First-principles data

Crystal & Space group & Case & Method & Remark & Result \\
\hline
polar orthorhombic (Pca21) HfO2 with Mg on 6.25% of the cation sites and compensating vacancies on 3.12% of the O sites & - & (111) film at 0% biaxial strain, one quasi-random Hf30Mg2O62 cell, uniform polarization reversal with the polar and spacer layers swapping roles & DFT (PBEsol) & the same calculation in r2SCAN+rVV10 missed its lab check; another path to the same state is lower; real films switch at far lower fields & intrinsic coercive field for forward switching, from the steepest slope of the energy path 14.4 MV/cm; intrinsic coercive field from max. dE/dP along the path, backward switching 10.2 MV/cm \\
Pt interstitial in a-Si$_{3}$N$_{4}$ & - & net charge 0, mean of per-cell minimum-energy sites & r2SCAN meta-GGA & not checked against measurements; a learned potential made the glass; the guest binds to a flaw of the glass in some cells; the glass settled further in some cells & incorporation energy with respect to bulk Pt 1.35 eV; E$_{sol}$ vs. isolated Pt atom -4.32 eV \\
strontium and niobium co-doped HfO$_{2}$, monoclinic P21/c polymorph, 6.25% and 12.5% of cation sites respectively & - & zero external stress, random alloy modelled by one Hf$_{26}$Nb$_{4}$Sr$_{2}$O$_{64}$ SQS & HSE06 on r²SCAN+rVV10 geometries & not checked against measurements & computed bandgap (counting any defect levels) 4.5 eV \\
restructured C54 TiSi$_{2}$(001) with 7.7 N nm⁻² adsorbed on the initially bare surface & - & surface unit cell of 1.57 nm² & r²SCAN+rVV10 & a rebuilt layer, which a real surface needn't reach & mean Bader partial charge of newly added nitrogen bonded to 2 silicon and 1 titanium -2.15 e; mean nitrogen–titanium bond length for newly added nitrogen bonded to 2 silicon and 1 titanium 1.995 angstrom; average N–Si bond distance of added N atoms bonded to 2 Si and 1 Ti 1.717 angstrom \\
amorphous In-Ga-Zn oxide (In:Ga:Zn = 2:1:3) & - & Zn atom (bonded to 5 O; 2.98 Å from the defect) at interstitial H (charge -1; as H on metal; nearest metals Zn at 1.7 Å, Ga at 1.8 Å, In at 2.6 Å, Ga at 3.0 Å and Zn at 3.0 Å) & LAK on r²SCAN geometries & such values missed their lab check; a learned potential made the glass; usually not the lowest form at this charge & ⁶⁷Zn NQCC (C_Q) 12.0 MHz \\
hafnon (HfSiO$_{4}$) & - & $\mathrm{N_{O}}$-$\mathrm{Si_{Hf}}$ associate, charge 0, spin 1/2, about Cs symmetry, nucleus: O with 2 Si at 1.66 to 1.80 Å and 1 Hf at 2.48 Å, 2.64 Å from the atom with the most spin, mean of 2 alike & r²SCAN on HSE06 geometries & in a test radical the isotropic part was over 25% off the all-electron value & isotropic hyperfine interaction with the oxygen-17 nucleus -8.22 MHz; ¹⁷O anisotropic HFCC A$_{aniso}$ (A∥ = A$_{iso}$ + 2A_aniso) -3.83 MHz \\
h-BN & - & $\mathrm{C_{B}}$-$\mathrm{v_{N}}$ associate, at the measured lattice, charge +1, spin 1/2, about C2v symmetry, nucleus: N with 1 C at 1.32 Å and 2 B at 1.48 to 1.50 Å, 1.32 Å from the atom with the most spin, mean of 2 alike & HSE06 hybrid DFT & - & isotropic hyperfine parameter A$_{iso}$ of ¹⁴N 11.6 MHz; ¹⁴N dipolar HFCC A$_{dip}$ (A∥ = A$_{iso}$ + 2A_dip) 3.14 MHz; ¹⁴N quadrupole coupling constant e²qQ/h 1.43 MHz; EFG asymmetry (V$_{xx}$ − V$_{yy}$)/V$_{zz}$ 0.25; site spin magnetisation (Voronoi-cell integration) 0.019 electrons; integrated s spin density inside the atomic PAW sphere 0.004 electrons \\
β-Ga2O3 & C2/m & Be on Ga's site next to C on O's site, charge +1, at a 4-fold site of Ga, 4-fold site of Ga and a 3-fold site of O, C1 symmetry & PBEsol at r²SCAN's lattice & - & carbon–oxygen bond distance in the defect center 1.272 angstrom; mean separation of the defect's beryllium atom from 2 neighbouring oxygen atoms 1.537 angstrom \\
the reactant complex of the gas-phase silylation MoI4 + Si2H6 → Mo(SiH3)I3 + SiH3I & - & triplet & ωB97M-V//ωB97X-D3(BJ) & not checked against measurements & enthalpy at 298 K with respect to the infinitely separated reactants -10.6 kJ mol⁻¹ \\
bixbyite In$_{2}$O$_{3}$ & - & $\mathrm{Ga_{In}}$-$\mathrm{O_{i}}$ associate, lowest-energy configuration for each charge state & DD-r²SCAN & the supercell may bias an open shell's anisotropy; not checked against measurements & lowest eigenvalue of the elastic dipole tensor in charge state +1, with the Fermi level at the VBM (positive for lattice expansion) -2.6 eV; middle eigenvalue of the elastic dipole tensor, charge state +1, E$_{F}$ at the valence band maximum (positive for lattice expansion) 0.5 eV; highest principal component of the elastic dipole tensor, P$_{max}$ (charge state +1, Fermi level at the valence band maximum, positive for expansion of the host) 5.9 eV \\
vacancy-compensated Sr-doped Pca2₁ Hf$_{0.5}$Zr$_{0.5}$O$_{2}$, Sr on 3.12% of cation sites and vacancies on 1.56% of O sites & - & (001) thin film, 0% epitaxial strain, one Zr$_{16}$Hf$_{15}$SrO$_{63}$ SQS supercell, lowest unconstrained path found for ferroelectric switching of 32 f.u. & DFT-LDA & not checked against measurements & ferroelectric switching energy barrier 35.1 meV per formula unit \\
In$_{2}$O$_{3}$:Sb (Ia-3, [Sb] = 4.8×10²⁰ cm⁻³, 1.56% of In sites) & - & neutral dopant in a periodic supercell, site coordinated by 6 O, undoped r2SCAN lattice parameters, without SOC & LAK on r²SCAN geometries & the same calculation in HSE06 missed its lab check; the Fermi level is uncertain & E$_{F}$ relative to the VB edge 2.976 eV; blue shift of the absorption edge 1.071 eV \\
ZB AlN containing 12.5% indium and 12.5% lanthanum (cation basis) & - & zero external stress, random alloy modelled by one Al$_{36}$In$_{6}$La$_{6}$N$_{48}$ SQS & r²SCAN+rVV10 & - & average AIM (Bader) charge of Al 2.48 e; average AIM (Bader) charge of La 1.80 e; average AIM (Bader) charge of In 1.48 e; average AIM (Bader) charge of N -2.27 e \\
low quartz SiO$_{2}$(10$\bar{1}$0) with 7.6 vicinal hydroxyls per nm² & - & O atom (bonded to O and Si of the surface) of reacted atomic O (turned into HO2 (with OH from the slab, on Si)), adsorbed at an areal density of 0.76/nm² & HSE06 ΔSCF on r²SCAN+rVV10 geometries & not checked against measurements; other products may be lower; less sure, as electrons probably drifted into a level that the hole pulls down & O 1s binding energy shift relative to O bonded to 2 H in gas-phase H$_{2}$O -0.47 eV \\
4H-SiC & - & point defect $\mathrm{Cu_{Si}}$, polytype 4H, defect charge -3, Si position with 4-fold C coordination at 1.89-1.90 Å & r2SCAN meta-GGA & such values missed their lab check & carbon 1s initial-state chemical shift in binding energy, referenced to the perfect lattice and averaged over the 3 atoms in the lower-valued of 2 distinct sets lying 2.0 Å from the centre of the defect -2.30 eV; C 1s BE(defective) − BE(pristine), initial state only, single atom, higher-valued of 2 kinds of site at 2.0 Å from the defect centre -2.22 eV \\
N1 Nb1 & P$\bar{6}$m2 & vacancy-assisted yttrium migration, Nb-site species + V_Nb pair, chemical-potential range cut off by elemental precipitation or spontaneous vacancies, stability against other compounds not imposed & RPBE on r²SCAN geometries & the same calculation in r2SCAN missed its lab check; diffusion in real samples may be far faster & activation energy of diffusion with equilibrium vacancies, Nb-rich 5.29 eV; activation energy of diffusion with equilibrium vacancies, N-rich 3.38 eV \\